Compound & Symmetry & Theory & Formation energy [eV per atom] \\
\hline
NbPd$_{4}$Pt$_{2}$ & P1 & r²SCAN & -0.3 \\
CaZnO$_{2}$ & Pna2$_{1}$ & r²SCAN & -2.3 \\
Ba$_{6}$Ir$_{5}$O$_{16}$ & Cmce & r²SCAN & -1.9 \\
Mg$_{30}$MnFeO$_{32}$ & P4/mmm & r²SCAN+U & -3.0 \\
CsNa$_{4}$Hg$_{3}$F$_{12}$ & Im$\bar{3}$ & r²SCAN & -2.2 \\
MgCr$_{2}$V$_{2}$S$_{8}$ & Imm2 & r²SCAN & -1.1 \\
SrCaSeS & R3m & r²SCAN+rVV10 & -2.4 \\
Sc2Ni3Cu & P63/mmc & r²SCAN & -0.4 \\
Mg$_{2}$FeTaO$_{6}$ & R3 & r²SCAN+U & -2.8 \\
Ca$_{2}$Mg$_{3}$Pt$_{2}$Ga & Cm & r²SCAN & -0.7 \\
Li$_{8}$Sb$_{2}$Te & Immm & r²SCAN & -0.8 \\
RaPuO4(OH)·H2O & P-1 & r²SCAN+U & -2.0 \\